First-principles data

When Ag$_2$HgGeS$_4$ [I$\bar{4}$2m] is calculated with vdW-DF, the enthalpy of formation is -0.42 eV/atom.
We ran MACE-MPA-0 (machine-learned potential) on MgSnO$_3$ [R$\bar{3}$c] and found that its enthalpy of formation is -2.14 eV/atom.
We ran HSE06 on Zn$_3$Cd [Pm$\bar{3}$m] (remark: doubtful: it includes the strain energy of another functional's geometry) and found that its enthalpy of formation is 0.08 eV/atom.
When BaMgAu [P4/nmm] is calculated with r2SCAN+rVV10, the enthalpy of formation is -0.57 eV/atom.
We ran AM05 on MnRe$_2$FeB$_4$ [Pm] (remark: doubtful: it includes the strain energy of another functional's geometry) and found that its enthalpy of formation is -0.35 eV/atom.
We ran LDA on VAl [Cmmm] (remark: doubtful: it includes the strain energy of another functional's geometry) and found that its enthalpy of formation is -0.20 eV/atom.
When Sc$_3$GaC [P6$_3$/mmc] is calculated with MACE-MPA-0 (machine-learned potential), the enthalpy of formation is -0.57 eV/atom.
When La$_4$Ru$_4$SiGe$_3$ [I4mm] is calculated with r2SCAN, the enthalpy of formation is -0.77 eV/atom.
When LiTaIrGa [F-43m] is calculated with PBEsol, the enthalpy of formation is -0.58 eV/atom.
We ran WC on NiCu$_2$Zn [Fm$\bar{3}$m] and found that its enthalpy of formation is -0.06 eV/atom.
We ran rev-vdW-DF2 on Sr$_6$SiO$_8$ [Fm$\bar{3}$m] (remark: doubtful: it includes the strain energy of another functional's geometry) and found that its enthalpy of formation is -2.86 eV/atom.
When YTiAu$_2$Ge$_2$ [P3m1] is calculated with MACE-MPA-0 (machine-learned potential), the enthalpy of formation is -0.56 eV/atom.
When GaAlP$_2$ [C2/m] is calculated with PBEsol, the enthalpy of formation is -0.30 eV/atom.
We ran optB88-vdW on CaCd$_2$Zn$_2$Se$_5$ [R3m] (remark: doubtful: it includes the strain energy of another functional's geometry) and found that its enthalpy of formation is -0.84 eV/atom.
When InAl2 [R-3m] is calculated with RPA@r2SCAN, the enthalpy of formation is 0.25 eV/atom.
We ran vdW-DF-cx on monoclinic Ba$_2$BiTaO$_6$ (remark: doubtful: it includes the strain energy of another functional's geometry) and found that its enthalpy of formation is -2.90 eV/atom.
We ran PET-OMat-S (machine-learned potential) on Ta$_3$W$_6$Ti$_2$Nb [Immm] and found that its enthalpy of formation is -0.03 eV/atom.
When Pt3TeS5 [Cm] is calculated with rVV10, the enthalpy of formation is -0.42 eV/atom.
When ZrVSn [I4/mmm] is calculated with r2SCAN+SOC, the enthalpy of formation is -0.34 eV/atom.
When In$_4$AuAs$_5$ [Imm2] is calculated with rev-vdW-DF2, the enthalpy of formation is -0.04 eV/atom.
We ran LDA on Ge$_5$C$_3$ [R3m] (remark: doubtful: it includes the strain energy of another functional's geometry) and found that its enthalpy of formation is 0.52 eV/atom.
When BaLaPd2P2 [P-3m1] is calculated with revTPSS, the enthalpy of formation is -1.13 eV/atom.
We ran PET-OMat-S (machine-learned potential) on Ga4B2N4AsP [Cm] and found that its enthalpy of formation is -0.34 eV/atom.
We ran r2SCAN on Ga$_3$Al$_2$As$_4$Sb [Cm] and found that its enthalpy of formation is -0.45 eV/atom.